DFT results

HSE06 predicts that NaAgMgTe$_2$ [Pmc2$_1$] has a calculated direct gap E$_g$^dir of 1.95 eV.

HSE06 gives Tl4TiS4 [P-1] a calculated direct gap E$_g$^dir of 2.82 eV and a calculated SOC-corrected band gap of 2.56 eV.

HSE06 gives Ba2P2TeO9 [P-1] a calculated direct gap E$_g$^dir of 5.19 eV.

HSE06 gives CsK$_2$As [Fm$\bar{3}$m] a calculated direct gap E$_g$^dir of 1.73 eV.